We ran HSE on beryllium substituting for gallium in β-gallium sesquioxide [No. 12] (ground-state configuration in each charge state) (remark: not checked against measurements) and found that its relaxation volume in charge state -1 with the Fermi level at the valence band maximum is -7.1 Å^3, its relaxation volume ΔV<sub>rel</sub> of the -1 charge state, Fermi energy at the conduction band edge is -14.5 Å^3, its strain derivative of the defect formation energy, dE_f/dε, for biaxial tension in the (001) plane, q = -1, E<sub>F</sub> at the VBM is 108 meV/% and its rate of change of formation energy with axial tensile strain, stress applied along [100] only, charge -1, electron chemical potential at the valence band maximum is 11 meV/%.